At the DFT-r2SCAN level, Zr₂PdPt₅ [Pbam, no. 55] shows an interband imaginary permittivity ε″ at 0.5 eV of 0.60, an interband imaginary permittivity ε″ at 0.75 eV of 3.3, an interband imaginary permittivity ε″ at 1 eV of 10, an interband imaginary permittivity ε″ at 1.25 eV of 17, an interband imaginary permittivity ε″ at 1.5 eV of 27 and an interband imaginary permittivity ε″ at 2 eV of 38.
At the DFT-r2SCAN level, Hf2CoCu [Fm-3m] shows an interband imaginary permittivity ε″ at 3 eV of 12 and an interband imaginary permittivity ε″ at 5 eV of 11.
According to DFT-r2SCAN, Y₂NiCu₃Ga₄ [P-4m2, no. 115] has an interband imaginary permittivity ε″ at 0.5 eV of 78, an interband imaginary permittivity ε″ at 0.75 eV of 42, an interband imaginary permittivity ε″ at 1 eV of 28, an interband imaginary permittivity ε″ at 1.25 eV of 19, an interband imaginary permittivity ε″ at 1.5 eV of 20 and an interband imaginary permittivity ε″ at 2 eV of 9.7.
According to DFT-r2SCAN, Ca2CuAu [Amm2] has an interband imaginary permittivity ε″ at 3 eV of 5.3 and an interband imaginary permittivity ε″ at 5 eV of 3.4.
At the DFT-r2SCAN level, RhPt₆Ge [Fmmm, no. 69] shows an interband imaginary permittivity ε″ at 3 eV of 13 and an interband imaginary permittivity ε″ at 5 eV of 6.8.
At the DFT-r2SCAN level, Ti4CuGa [Cmmm] shows an interband imaginary permittivity ε″ at 3 eV of 13 and an interband imaginary permittivity ε″ at 5 eV of 7.2.
At the DFT-r2SCAN level, Fe₂AlGe [Pm-3m, no. 221] shows an interband imaginary permittivity ε″ at 0.5 eV of 47, an interband imaginary permittivity ε″ at 0.75 eV of 31, an interband imaginary permittivity ε″ at 1 eV of 26, an interband imaginary permittivity ε″ at 1.25 eV of 25, an interband imaginary permittivity ε″ at 1.5 eV of 24 and an interband imaginary permittivity ε″ at 2 eV of 20.
At the DFT-r2SCAN level, TaMn₂B₄ [Immm, no. 71] shows an interband imaginary permittivity ε″ at 0.5 eV of 39, an interband imaginary permittivity ε″ at 0.75 eV of 35, an interband imaginary permittivity ε″ at 1 eV of 34, an interband imaginary permittivity ε″ at 1.25 eV of 32, an interband imaginary permittivity ε″ at 1.5 eV of 29 and an interband imaginary permittivity ε″ at 2 eV of 24.